Simulation summary

formula & symmetry & case & functional & remark & result \\
\hline
Fe5Co3PtNi & P4mm & - & HSE06 & - & magnetization M 2.29 μ_B/atom \\
zinc aluminum oxide ZnAl4O7 & C2/c & neutral missing O atom (site 1 of 4), 48-atom host supercell & M06-SX & - & calculated maximum bandgap in the neighbourhood of the Fermi energy 3.651 eV; calculated HOMO-LUMO energy gap ΔE_HL 3.651 eV \\
MgAg3 & P63/mmc & (0001) surface, 9.5 Å film & r²SCAN & doubtful: the k-mesh, or the interpolation on it, may be too coarse & surface energy per unit area 0.91 J/m2 \\
titanium cobalt sulfide Ti6CoS2 & P-62m & (10-10) surface, film thickness 17.3 Å & vdW-DF-cx & - & magnetization M 0.08 μ_B/atom \\